Computed values

formula; functional; result
a (21-30) grain boundary in Ru with O in hole 1 and O in hole 2; PET-MAD (a learned potential); "energy of segregation per defect -1.62 eV; γGB -0.194 J/m2; excess free volume 0.513 Å"
platinum hop across the O–Si(IV)–O unit at site 46 (Si–O–Si angles of 125° and 122°) in model F of the amorphous SiO₂ network; HSE06; "E_form vs. the atom in crystalline Si 3.50 eV; site energy difference (final site minus initial site) 0.383 eV"
a (10-13) grain boundary in Ru with S for its roomy atom and S for its tight atom; r2SCAN (CP2K, on a learned potential's structure); specific resistance 0.7315 fΩ m²
substitutional carbon impurity at the a-Ti₀.₆₂(Si,Ge)0.38-on-Si₀.₅Ge₀.₅ contact (sample 3, atomic plane 4, Si site 1, first shell of 2 Ge and 2 Si); r2SCAN; "extra volume due to the impurity atom -14.7 Å^3; residual energy E_res after removing the dopant 0.00089 eV; abs(ΔV) remaining after removal of the dopant 0.021 Å^3"
a (11-21) grain boundary in Ru with C in hole 1 and B in hole 2; r2SCAN (our DFT code, on a learned potential's structure); specific resistance 0.9518 fΩ m²
O_ads on Ru(0001) (O₂ dose 15 L, dosing temperature 400 K); the mean of r2SCAN and BEEF-vdW; "differential E_ads(O) at final coverage -1.92 eV; average adsorption energy per O atom -2.47 eV"
a-Ti₀.₃₃(Si,Ge)0.67/Si₀.₅Ge₀.₅ junction (sample 3) with one Ge atom of the amorphous film (site 5, next to 3 Ti and 2 Si) replaced by As; r2SCAN (our DFT code, on VASP's structure); "segregation energy E_seg from the bulk -1.21 eV; electron SBH shift 0.025 eV"
substitutional aluminum impurity at the a-Ti₀.₅₀(Si,Ge)0.50-on-Si₀.₅Ge₀.₅ contact (sample 17, atomic plane 4, Si site 1, first shell of 2 Ge and 2 Si); r2SCAN (VASP, relaxed); "segregation energy E_seg from the bulk -0.283 eV; electron SBH shift 0.841 eV; extra volume due to the impurity atom -0.000431 Å^3"
O* on strained Zr(0001) (ε = +0.8%); the mean of r2SCAN and BEEF-vdW; "O adatom adsorption energy (1/4 ML) -6.07 eV; Δφ(θ = 1/4 ML) -0.18 eV; ΔE_swap of the top two layers with O adsorbed 0.00 eV per atom"
Al(CH₃) + H₃Si–PH₂ insertion reaction; CCSD(T) at the basis limit; "E_bind of the complex 11.58 kJ/mol; insertion TS energy relative to isolated reactants 50.76 kJ/mol; ΔEr -140.92 kJ/mol"
O₂ on Ir(111) with 3/8 ML of preadsorbed O next to the pair; BEEF-vdW (Quantum ESPRESSO, free layers: 2, layers: 4); "O₂ dissociation barrier height 0.25 eV; ΔE for dissociative adsorption of O₂ -1.59 eV; work function before O₂ adsorption 6.19 eV"
SiF(NH₂) + H₃Ge–SH insertion reaction; OrbMol (a learned potential, on PBE0 structures); "E_bind of the complex 11.44 kJ/mol; insertion TS energy relative to isolated reactants 62.33 kJ/mol; ΔEr -146.70 kJ/mol"
a (10-11) grain boundary in Ru with C in hole 2; PET-MAD (a learned potential); "energy of segregation per defect -0.602 eV; γGB -0.333 J/m2; excess free volume 0.443 Å"
Σ5(310) grain boundary of Mo doped interstitially with S at site 1; PET-MAD (a learned potential); "energy of segregation per defect -2.58 eV; excess free volume 0.748 Å"
Se for Si in plane 1 (site 1, with 4 Si as neighbours) at a contact of amorphous Ti0.50Si0.50 on Si, sample 18; PET-MAD (a learned potential, unrelaxed); segregation energy E_seg from the bulk -0.372 eV
S diffusion hop along the Ge–Si¹⁺–O path with Ge on the Si⁰ site in Si(110)/SiO₂ interface model C (entry 45, d(Si–Si) = 2.39 Å, ∠Si–O–Si = 141°); HSE06 (CP2K, on a learned potential's structure); "site energy difference (final site minus initial site) 1.68 eV; diffusion barrier 2.05 eV"